DFT results

Calculations on vanadium(IV) sulfide (space group Pa$\bar{3}$) with rev-vdW-DF2 yield an arithmetic mean of the Voigt and Reuss shear moduli of 64.01 GPa, an aggregate Young's modulus Y (VRH) of 158.8 GPa, a maximum atom-resolved spin moment of 2.376 Bohr magnetons, an E − E_1T of 264.6 meV/atom, a ν$_{VRH}$ of 0.240 and a polycrystalline longitudinal sound velocity of 6.991 km s⁻¹.

Calculations on Ni$_5$In$_2$ (space group Cccm) (+3% equibiaxial strain in (001)) with TM yield an electronic DOS in a window of about ±0.4 eV centered on the Fermi energy of 1.080 states/eV per atom.

Calculations on WTiSn$_2$Te$_8$ (space group C2/m) with r2SCAN yield a formation energy per atom of -0.23 eV/atom.

Calculations on MgSc$_2$Fe (space group P4/mmm) (+2% equibiaxial strain in (001)) with r2SCAN (remark: without LO-TO splitting) yield an ω$_{max}$(Γ) of 289 cm^-1.

Calculations on CeNiCd (space group P-62m) with r2SCAN yield a cell volume per atom of 20.3 Å³/atom.

With BEEF-vdW, we obtain for Ag$_4$Au$_5$Cu (space group P2/m) a calculated E$_{gap}$ of 0.00 eV.

Calculations on TeO3 (space group R-3c) with SG4 yield a bulk modulus K of 97 GPa.

With r²SCAN+SOC, we obtain for infinite-layer LaNiO$_2$ (at p = 15 GPa) an electronic DOS in a window of about ±0.2 eV centered on the Fermi energy of 0.127 states/eV per atom, a maximum atom-resolved spin moment of 0.883 Bohr magnetons and a largest magnitude of the atomic orbital moment μ$_L$ of 0.063 Bohr magnetons.

With optB88-vdW, we obtain for MgCd$_3$S$_3$Se (space group Pmmm) ((100)-plane biaxial strain: +1.5%, cell clamped out of plane) an electronic DOS in a window of about ±0.2 eV centered on the Fermi energy of 0.096 states/eV per atom, a strain energy of 4.666 meV/atom and an average in-plane stress (σ$_{xx}$ + σ$_{yy}$)/2 (tensile > 0) of 2.298 GPa.

Calculations on Hf2TeOH2Br2 (space group Pm) with r²SCAN+D3(BJ) yield a cell volume per atom of 19.2 Å³/atom.

Calculations on C$_{26}$H$_{16}$O$_2$ (space group P2$_1$/c) with r²SCAN+D3(BJ)-ATM yield a CBM effective mass of 1.40 m0.

Calculations on NaCaPbNbO6 (space group F-43m) with HSE06 yield a CBM effective mass of 0.30 m0.

Calculations on cupric pyrophosphate (space group P2$_1$/c) with r2SCAN yield a calculated E$_{gap}$ of 0.92 eV.

With MACE-MPA-0 (machine-learned potential), we obtain for Sc$_3$Pd$_2$Ag (space group P4/mmm) a bulk modulus K of 85 GPa.

Calculations on Bi$_2$Si$_3$O$_9$ (space group P6$_3$/m) (ε = +2.4% along [1$\bar{1}$00], all other strain components zero) with HSE06 yield a calculated minimum vertical band gap of 5.096 eV.

Calculations on In3GaAl2As6 (space group Cm) (+2.4% biaxial strain in the (001) plane, other dimensions held) with HSE06 yield a calculated E$_{gap}$ of 0.88 eV.